Calculated properties

TiSi₂C₃ in Cm, neutral C monovacancy (site 2 of 6), 48-atom cell, from the pure elements | PET-OMat-S (machine-learned potential) | energy of formation 1.65 eV
WMo11 in Immm, neutral W-on-Mo antisite (site 2 of 5), 24-atom cell, Mo-rich | optB88-vdW (remark: doubtful: it includes the strain energy of another functional's geometry) | energy of formation 0.02 eV
Au₂Nb₅ in I4/mmm, neutral Au monovacancy, 35-atom cell, Nb-rich | MACE-MPA-0 (machine-learned potential) | energy of formation 1.09 eV
NbHf₆C₇ in R-3m, neutral C monovacancy (site 1 of 4), 42-atom cell, from the pure elements | MACE-MPA-0 (machine-learned potential) | energy of formation 0.77 eV